Calculated properties

crystal, symmetry, system, functional, remark, work function [eV]
antifluorite dicalcium stannide(311) surface, -, 11.3 Å thick, HSE06, -, 3.31
Mg8SiSn3, -, "(111) surface slab, around 12 angstroms thick, outermost magnesium swapped out for cadmium", HLE16, -, 4.39
ScCoTiSi2(010) surface, "C2/m, no. 12", 7.7 Å thick, HSE03, -, 4.32
Hf2As(10-10) surface, "P-62m, no. 189", 6.2 Å thick, PBEsol, -, 3.83
Sc6Ag5Sn(001) surface, "Immm, no. 71", 7.2 Å thick, rev-vdW-DF2, -, 3.78
GdFeO3-type bismuth manganese trioxide(001) surface, -, 8.1 Å thick, r2SCAN+rVV10, -, 4.55
MgLa2(110) surface, "P4/mmm, no. 123", 10.6 Å thick, HSE06, -, 3.02
Ba6Mg2In(001) surface, "Fmmm, no. 69", 9.1 Å thick, r2SCAN, -, 2.56
Ti4FeRh(101) surface, "P4/mmm, no. 123", 5.7 Å thick, r2SCAN, -, 3.21
LaCu2SnSb, P4/nmm, "(110) surface, 6.6 Å film", PBEsol, "doubtful: the cells may differ in a second way, such as a distortion that only some of them made, so their differences needn't come from the stated change", 4.11
Nb6WMo5(001) surface, "Immm, no. 71", 13.6 Å thick, BEEF-vdW, -, 4.66
Sc4Pt2Ag(10-11) surface, "R-3m, no. 166", 11.8 Å thick, r2SCAN, -, 3.16
Ru4IrNiAl4, P4mm, "(110) surface, 6.2 Å film", HSE06, -, 4.96
YNi2Zn4(001) surface, "P42/mnm, no. 136", 10.1 Å thick, LDA, -, 4.49
Au2Ag6Sb(010) surface, "Immm, no. 71", 13.0 Å thick, HISS, -, 4.04
CdSn4Se5, -, "(001) surface slab, around 15 Å thick, {100} surface in the parent cubic setting, substitutional S on the outermost Se sites", r2SCAN, -, 4.09